Simulation summary

When one Cl atom on free-standing graphene with a divacancy whose 4 rim atoms are replaced by N and O in turn is calculated with transition-state theory on r2SCAN+rVV10 (remark: not checked against measurements; bonds of the sheet break open; the atom probably desorbs more easily than it passes; rough, by a factor of ten or more; no tunnelling), the decadic logarithm of the rate coefficient in s⁻¹ for surmounting the through-sheet barrier from the landing site at 25 °C is -35.1, the log10 k₀ (s⁻¹) for barrier crossing through the sheet from the landing site at 25 °C is 12.1, the decadic logarithm of the rate coefficient in s⁻¹ for surmounting the through-sheet barrier from the landing site at 400 °C is -8.7 and the log10 k₀ (s⁻¹) for barrier crossing through the sheet from the landing site at 400 °C is 12.2.
We ran rev-vdW-DF2 on an ordered monolayer of the carboxylic acid C8H8O2 (R-COOH → RCOO* + H*, R = benzyl, H* on a surface anion) on pristine (-111) facet of monoclinic-phase HfO<sub>2</sub> (4.58 × 10¹⁴ molecules/cm², 2 per cell) (remark: this kind of calculation missed its lab check) and found that its film thickness from the topmost atom of the uncoated substrate to the topmost atom of the monolayer, ignoring hydrogen is 6.8 Å.
When an O atom (bonded to 4 In; 2.78 Å from the defect) at an O vacancy holding two H (charge +2; as one H on metal and a hydroxyl; the missing O was bonded to 4 In; nearest metals In at 2.1 Å, In at 2.3 Å, In at 2.5 Å, In at 2.6 Å and Ga at 3.3 Å) in amorphous In-Ga-Zn oxide (In:Ga:Zn = 4:1:1) is calculated with HSE06 on r2SCAN geometries (remark: such values missed their lab check; a learned potential made the glass), the C_Q(¹⁷O) is 2.15 MHz.
When an O atom (bonded to 1 In and 2 Ga at 1.85 to 2.14 Å) in a-InGaO (In:Ga = 2:1) (sample 3, generated by quenching, no defect introduced) is calculated with r2SCAN with semicore states (remark: such values missed their lab check; a learned potential made the glass), the C_Q(¹⁷O) is -2.86 MHz.
When the aqueous conversion of [La(HSO4)(H2O)7]²⁺ (square antiprismatic, singlet, ligand bound by 1 sulfuryl O, protonated at sulfuryl O) to [La(HSO4)(H2O)8]²⁺ (tricapped trigonal prismatic, singlet, ligand bound by 1 sulfuryl O, protonated at sulfuryl O) (balanced by liquid water; ligand, in any protonation state: sulfate) is calculated with r2SCAN-D4/SMD//B3LYP-D4 with no outer waters (remark: not checked against measurements), the standard Gibbs energy change at 25 °C is -0.7 kJ/mol.
When the point defect Zr<sub>i</sub> in monoclinic ZrO<sub>2</sub> (P2<sub>1</sub>/c) (total magnetic moment 0 μB for q = 0 and 1 μB for q = -1, metastable configuration at q = 0) is calculated with HISS (remark: a lower electronic state was found; one vibration describes it poorly; such values missed their lab check), the Huang–Rhys factor in charge state 0, starting from the geometry of charge state -1 is 31, the effective phonon energy at charge 0, 0/-1 configuration coordinate is 17 meV and the effective phonon energy at charge -1, 0/-1 configuration coordinate is 23 meV.
When the point defect Au<sub>i</sub> in 4H-SiC (P6<sub>3</sub>mc) (4H polytype, charge -1, on the Si site with 4 C at 1.88 to 1.89 Å, atom: C with 3 Si at 1.81 to 1.82 Å and 1 Au at 2.07 Å, 2.1 Å from the defect) is calculated with PBEsol ΔSCF on r2SCAN geometries (remark: such values missed their lab check), the ΔE<sub>B</sub>(C 1s) relative to the same site in the perfect lattice is -1.12 eV and the ΔE<sub>B</sub>(C 1s) relative to the perfect-crystal C site average is -1.14 eV.
When IrF<sub>6</sub> on the (211) surface of iridium precovered with 5.5 hydrogen atoms per nm² (slab cell with a surface area of 1.09 nm²) is calculated with rev-vdW-DF2 (remark: this method missed its lab check on clean surfaces), the E<sub>ad</sub> (negative = bound) is -2.06 eV.
When Al<sub>Si</sub>–Hf<sub>Si</sub> in β-Si<sub>3</sub>N<sub>4</sub> (charge 0, spin 1/2, about Cs symmetry, nucleus: N with 3 Si at 1.75 to 1.77 Å, 2.83 Å from the atom with the most spin, mean of 2 alike) is calculated with PBEsol on HSE06 geometries, the a<sub>iso</sub>(¹⁴N) is 5.20 MHz, the nitrogen-14 anisotropic hyperfine parameter (A∥ − a)/2 is 5.29 MHz, the ¹⁴N nuclear quadrupole coupling constant is -1.19 MHz and the spin density integrated over the atom's Voronoi cell is 0.101 electrons.
When the [Ca(C<sub>3</sub>H<sub>2</sub>O<sub>4</sub>)(OH)(H<sub>2</sub>O)<sub>5</sub>]⁻ anion in water (capped trigonal prismatic, singlet, ligand bound by 1 carboxyl O; ligand, in any protonation state: malonate) is calculated with B3LYP-D4/C-PCM with no outer waters, the O–H bond length of the H with the most positive partial charge is 0.969 Å, the zero-point energy (ZPE) is 490.5 kJ/mol and the Ca coordination number is 7.
When Mo diffusion by exchange with a vacancy in RhAl intermetallic (Pm-3m) (occupying the Rh lattice site, associated with a missing Rh atom) is calculated with PBEsol on r2SCAN geometries (remark: not checked against measurements; activation energies built on it missed their lab check), the migration energy for three-dimensional diffusion is 3.46 eV and the energy of the highest solute–vacancy exchange transition state above the lowest-energy solute–vacancy pair is 3.44 eV.
When the band of the Si-O stretch of OH bonded to Si (mixed with the motion of the slab's own bonds; one mode per cell) at the reacting site after the step O-H* + O-SiCl3* → (O)2SiCl2* + HCl (earlier: SiCl4 binds at O-H and loses Cl as HCl) on amorphous SiO<sub>2</sub> with 4.1 OH/nm² (1.5 nm² per periodic cell) is calculated with r2SCAN+rVV10 (remark: such values missed their lab check in r2SCAN+rVV10; one small patch, and a learned potential made the glass; the product may have lower forms), the harmonic vibrational wavenumber ν̃ is 1025 cm⁻¹ and the harmonic frequency with H replaced by D is 997 cm⁻¹.
We ran RPBE//rev-vdW-DF2 on the reaction N2H4* → NH2NH* + H* on Mo(110) precovered with 7.1 CO per nm² (1.12 nm² cell) (remark: any barrier to entering the layer is left out) and found that its saddle-point energy with respect to the gaseous reactant is -0.27 eV.
We ran HSE06-D3(BJ)//r2SCAN+rVV10 on the reaction NH2* + H2O2 → OOH* + NH3 (surface group's replacement) on GaN(10-10) terminated by Ga–NH<sub>2</sub> and N–H groups (one per surface Ga and N, respectively) (A<sub>cell</sub> = 0.99 nm²) (remark: not checked against measurements; includes a rearrangement after desorption) and found that its ΔE for desorption of the volatile product is -0.52 eV.
When V<sub>Ge</sub>–F<sub>i</sub> in diamond-cubic Ge (at the measured lattice, charge -1, spin 1, about Cs symmetry, nucleus: Ge with 3 Ge at 2.47 to 2.53 Å, 3.36 Å from the atom with the most spin) is calculated with hybrid DFT (HSE06) (remark: the ground state is unsure; probably depends on the cell's size), the spin density integrated over the atom's Voronoi cell is 0.169 electrons, the l = 0 projected spin population in the atom's PAW sphere is 0.070 electrons, the integrated p spin density inside the atomic PAW sphere is 0.047 electrons and the N<sub>d</sub>↑ − N<sub>d</sub>↓ in the atom's PAW sphere is 0.002 electrons.
We ran DD-r2SCAN on interstitial Mo in α-Al2O3 (R-3c) (net spin 1 μB at charge -1 and 0 μB at charge -2) (remark: one charge is never the lowest (negative U)) and found that its offset ΔQ of the potential energy curve minima for charge states -1 and -2 is 1.23 amu^½ Å and its maximum atomic displacement between charge states -1 and -2 is 0.09 Å.
We ran r2SCAN molecular dynamics on the recoil ejection of SiF from the surface of p(2×2)-reconstructed Si(100) slab (initially adsorbate-free, tilted dimers) with F added at a surface density of 5.1 nm⁻² (COM kick to SiF along the outward normal, E<sub>recoil</sub> = 8.243 eV, 3 Si-Si bonds to slab, group's Si at depth 1.51 Å from topmost atom, A<sub>cell</sub> = 1.18 nm², T = 0 K, one run) and found that its ΔE<sub>pot</sub>(t = 109.4 fs) is 6.49 eV and its ΔE<sub>pot</sub>(t = 135.55 fs) is 6.58 eV.
When the F_Ni–O_Ni defect pair, with both F and O off-center, in NiAl intermetallic (Pm-3m) (CsCl structure type, 108-site cell, pair separation 4.52 Å (site separation 4.96 Å), no common host neighbour, F with 2 Al neighbours, O with 4 Al and 1 Ni neighbours) is calculated with PBEsol on rescaled r2SCAN geometries (remark: not checked against measurements; may include binding to the vacancies beside the guests; the interaction reaches far, so further shells and periodic images may matter), the binding energy of the complex (positive if association is favoured) is 0.176 eV.
We ran PBE0-D3(BJ)/SMD//B3LYP-D4 on the aqueous cleavage of the Si-Ge bond of Si(OH)-Ge at a corner of a ten-atom cage cut from silicon and capped with H, as on a (111) face, with Si elsewhere (a cluster model of SiGe) by water (3 additional explicit water molecules, pure water, direct pathway without an adduct) (remark: this method missed its lab check; in ωB97M-V/SMD it lies below a neighboring minimum, so is no barrier from that side) and found that its Gibbs free energy ΔG of transition state 1 (where Si–O forms, Si–Ge breaks and H is transferred) relative to the reactants at infinite separation at 25 °C is 60.6 kJ/mol.
When the gas-phase dissociation Nb(iPr)Cl4 → Nb(iPr)Cl3 + Cl is calculated with r2SCAN-D4//ωB97X-D3(BJ) (remark: not checked against measurements), the D_0 is 3.35 eV.
We ran r2SCAN+rVV10 on the etch step (*F)(*PH)GaF2 → the surface without it + GaF3(g) (GaF3 leaving; once the site has reacted with 3 HF) on clean GaP(110) surface (1.25 nm² slab cell) (remark: not checked against measurements; it's only for a move to another site) and found that its ΔE<sub>rxn</sub> (to adsorbed products) is 0.06 eV.
We ran RPBE ΔSCF on r2SCAN+rVV10 geometries on a Hf atom (bonded to 4 I, and to 3 Co of the surface) of intact adsorbed HfI4 on bare (0001)-oriented cobalt surface (areal coverage of 1.19 per square nanometer) (remark: its lab check passed, but had no case like this; its calibration, in a metal, may not carry over; about the mean of a spin-split line; less sure for a transition metal in a compound) and found that its E<sub>B</sub>(Hf 4f7/2) (E<sub>F</sub> = 0, calibrated to one experimental line) is 15.36 eV.
When a Zn atom (bonded to 4 O; 3.41 Å from the defect) at an O vacancy holding one H (charge +1; as H on metal; the missing O was bonded to 1 Ga and 3 Zn; nearest metals Zn at 1.7 Å, Zn at 2.1 Å, Zn at 2.2 Å, Ga at 3.0 Å and Zn at 3.4 Å) in a-GaZnO (Ga:Zn = 1:5) is calculated with DFT (r2SCAN) (remark: not checked against measurements; a learned potential made the glass; without the cell's charged background, about 0.2 eV higher per unit of positive charge; with the core hole its sign may differ), the Zn 1s binding energy shift in the initial-state approximation, relative to the Zn mean in the pristine film is -0.36 eV and the initial-state ΔBE(Zn 1s) vs. the same atom without the defect is -0.20 eV.
We ran r2SCAN on r2SCAN+rVV10 geometries on one Ar atom in vitreous LaAlO<sub>3</sub> (lowest-energy solute site in one amorphous cell, centred 2.21 Å from the nearest atom of the solute-free host, minimum solute–host separation r(Ar–O) = 2.76 Å) (remark: not checked against measurements; a learned potential made the glass; bonds of the glass change) and found that its insertion energy (from the gas phase, negative when bound) is 1.40 eV.
We ran PBEsol ΔSCF on HSE06 geometries on an O atom (bonded to 4 Hf at 2.06 to 2.51 Å; 2.6 Å from the defect's centre; 4.3 Å into the amorphous HfO2 from the interface) at an O vacancy (charge -2; spin moment 2 μB; 5.1 Å into the amorphous HfO2 from the interface) in a stack of amorphous HfO2 on amorphous Al2O3 (remark: atoms' shifts narrowly missed their lab check; one small model of the interface; includes a wider rearrangement of the stack) and found that its O 1s initial-state shift referenced to the same atom without the defect is -0.14 eV and its O 1s ΔBE, final-state part (with defect minus without, same atom) is -0.12 eV.
We ran r2SCAN+rVV10 on the etch reaction GaF3(s) + Htfac(g) → GaF2(tfac)(g) + HF(g) (tfac = trifluoroacetylacetonate) of bulk crystalline GaF<sub>3</sub> (R-3c) and found that its overall reaction energy, normalized per atom removed is 1.99 eV.
We ran r2SCAN+rVV10 on monoclinic Hf<sub>0.5</sub>Zr<sub>0.5</sub>O<sub>2</sub>, space group P21/c, anion-doped with carbon (1.56% of anion sites) and containing 1.56% compensating oxygen vacancies (stress-free, Hf<sub>16</sub>Zr<sub>16</sub>CO<sub>62</sub> SQS supercell, one configuration) and found that its C effective coordination number is 3.9 and its d<sub>mean</sub>(C), bond length is 2.147 Å.
We ran rev-vdW-DF2 on HCl adsorbed on the Al/Cu-terminated (101) surface of θ-CuAl<sub>2</sub> (remark: this method missed its lab check) and found that its E<sub>ad</sub> (negative = bound) is -0.26 eV.
We ran DFT (PBEsol) on the nickel silicide NiSi<sub>2</sub> (Fm-3m) (CaF2-type, under uniaxial tensile stress along [110]) (remark: past the first instability in r2SCAN) and found that its σ<sub>true</sub> at 17.5% tensile strain is 20.3 GPa, its σ<sub>true</sub> at 20% tensile strain is 21.8 GPa, its σ<sub>true</sub> at 22.5% tensile strain is 21.9 GPa, its σ<sub>true</sub> at 23.2% tensile strain is 21.8 GPa, its σ<sub>true</sub> at 23.8% tensile strain is 21.7 GPa and its σ<sub>true</sub> at 24.4% tensile strain is 21.6 GPa.
When Ca<sub>Ga</sub>–Fe<sub>Ga</sub> in β-Ga<sub>2</sub>O<sub>3</sub> (C2/m) (charge +1, spin 3/2, on the Ga site with 6 O at a mean 2.00 Å and the Ga site with 6 O at a mean 2.00 Å, about C1 symmetry, nucleus: O with 1 Fe at 1.87 Å and 2 Ga at 1.89 to 1.93 Å, 1.87 Å from the atom with the most spin) is calculated with hybrid DFT (HSE06) (remark: the ground state is unsure), the ¹⁷O HFC principal value A<sub>ii</sub> (lowest in magnitude) is 1.91 MHz, the ¹⁷O A-tensor eigenvalue of intermediate magnitude is -6.25 MHz, the ¹⁷O A-tensor eigenvalue of largest magnitude is -15.3 MHz and the core spin-polarisation contribution to A<sub>iso</sub>(¹⁷O) is 1.34 MHz.
We ran DFT (r2SCAN) on an O atom (bonded to 3 In and 2 Zn; to 3 In and 1 Zn without the defect; 2.77 Å from the defect) at an O vacancy holding two H (charge +2; as one H on metal and a hydroxyl; the missing O was bonded to 2 In and 2 Zn; nearest metals Zn at 2.2 Å, In at 2.2 Å, Zn at 2.3 Å, In at 2.6 Å and In at 2.9 Å) in amorphous In-Zn oxide (In:Zn = 2:1) (remark: not checked against measurements; a learned potential made the glass; includes a lasting rearrangement of the glass; without the cell's charged background, about 0.2 eV higher per unit of positive charge; with the core hole its sign may differ) and found that its O 1s binding energy shift in the initial-state approximation, relative to the O mean in the pristine film is 0.22 eV and its initial-state ΔBE(O 1s) vs. the same atom without the defect is 0.11 eV.
When a top Zr atom (originally bonded to 6 F; already out on the surface, 6.4 Å from its lattice site) carrying 2 OCH3 (the surface has 2 F fewer) on ZrO<sub>2</sub>(-111) (monoclinic, fluorinated surface, 18.0 F/nm²) (surface: rebuilt, cell area: 1.33 nm²) is calculated with r2SCAN+rVV10 (remark: includes a rearrangement of the surface; the surface has many rebuilt forms, and lower ones may exist; the surface is metastable, as it has a lower form), the Zr Bader charge is 2.78 e, the total Bader charge on the ligands is -1.18 e, the Δz(Zr), outward positive is -2.73 Å, the shortest surface bond of the Zr atom is 2.04 Å and the remaining surface coordination of the Zr atom, ligands excluded is 5.